Computed values

| Formula | Space group | Theory | Remark | E_mix (ref. Pb2SeTe and Pb2STe, both P4/mmm) [meV per atom] |
|---|---|---|---|---|
| ordered PbSe0.125S0.375Te0.5 | I4/mmm, tetragonal | r2SCAN | doubtful: the cell and its end members may not have kept one structure | -0.533 |